Calculated properties

the RPA on the bulk modulus (on r2SCAN's orbitals) predicts that Hf3Cu4 [I4/mmm, No. 139] has a bulk modulus in the random-phase approximation of 143 GPa.
PBEsol predicts that the (011) surface of TiSnSb [Fddd] has an electron work function of 4.2 eV.
r2SCAN+rVV10 predicts that Mg2ZnO3 [Imm2, No. 44] has a formation energy per atom of -2.5 eV atom⁻¹.
r2SCAN predicts that the (11-23) surface of Ti5TaOs4 [R-3m] has an electron work function of 4.0 eV.
PBEsol+Gutzwiller with no 4f levels on trivalent Ce gives Ce3CoGe3 [Imm2, No. 44] (bands: pbesol) a DFT+Gutzwiller mass renormalization of 1.04, a T-linear electronic heat capacity coefficient per formula unit within the Gutzwiller approximation (GA) of 11.0 mJ/(mol K²) and a single-component local moment m_rms of the most magnetic site within the Gutzwiller approximation (GA) of 1.30 μB.
derived from G0W0@HSE06 predicts that Cs2AgAlF6 [Fm-3m, No. 225] has a band gap increase from HSE06 to G0W0 of 2.35 eV.
r2SCAN gives Ir4ZnB3 [Pmmm, No. 47] a net magnetic moment μ of 0.0 μ_B/atom.
r2SCAN gives CrTiO4 [I41md, No. 109] (bands: r2scan) an energy width W of the d bands nearest the Fermi level of 1.38 eV, a t_max (frontier d bands) of 0.213 eV and a variation in orbital energy among the frontier d orbitals of 0.36 eV.
r2SCAN gives TbWB4 [Pbam] a crystallographic density D_x of 10.04 g/cm^3 and an energy relative to competing phases of -46 meV/atom.
r2SCAN gives B2 RhZn a calculated bandgap of 0.0 eV.
r2SCAN+rVV10 gives the (20-21) surface plane of HfMoP [P-62m, No. 189] an E_surf of 2.8 J m-2.
r2SCAN gives NiTaO4 [Cmmm, No. 65] an average volume per atom of 11 Å³ per atom.